When LuOs$_{2}$Si$_{2}$ [I4/mmm] is calculated with r2SCAN + SOC + Boltzmann transport (remark: the same calculation in r2SCAN missed its lab check), the ρ$_{a}$(673 K), phonon-limited is 64.7 uOhm cm, the ρ$_{c}$(673 K), phonon-limited is 53.2 uOhm cm and the direction-averaged phonon-limited resistivity at 673 K is 60.4 uOhm cm.
When SiCl$_{4}$(ads) → SiCl$_{3}$(ads) + Cl(ads) on Si-terminated IrSi(011) (axes b < a < c) is calculated with r2SCAN+rVV10//rev-vdW-DF2 (remark: the same calculation in rev-vdW-DF2 missed its lab check), the activation energy from the adsorbed reactant is 0.81 eV and the apparent activation energy relative to the gas-phase reactant is 0.29 eV.